First-principles data

crystal  case  method  remark  log10 of the first-order rate constant for molecular desorption in s⁻¹ at 150 °C
amorphous SiO2 with 4.1 OH per nm²  tetrakis(dimethylamido)hafnium adsorbed on a full inhibitor layer of HCOOH (bound by HCOOH + OH* → CHO2* + H2O; 4.1 per nm²), 1.45 nm² cell  transition-state theory on ωB97M-V//r2SCAN+rVV10  not checked against measurements; one patch of a glass that a learned potential made; the slab has a lower form; with estimated vibrations  11.7